NbSi2 (space group P6222, #180), Na_i diffusion
functional: r2SCAN meta-GGA
Na magnetic moment in the lowest-energy configuration: 0 Bohr magnetons
relaxation volume in the lowest-energy state: 23.9 Å³
d_min(Na-Si) in the lowest-energy configuration: 2.33 Å
d_min(Na-Nb) in the lowest-energy configuration: 2.53 Å

V2AlC (space group P63/mmc, #194), vacancy-assisted Na migration, substituting for Al, as a complex with a vacant Al site
functional: r2SCAN meta-GGA
Na magnetic moment in the lowest-energy configuration: 0 Bohr magnetons
relaxation volume in the lowest-energy state: 5.9 Å³
d_min(Na-V) in the lowest-energy configuration: 2.77 Å
d_min(Na-Al) in the lowest-energy configuration: 2.89 Å